Computed values

GaInN₂ in R-3m by WC (remark: doubtful) -> reciprocal of the direction-averaged inverse hole effective mass 0.588 m0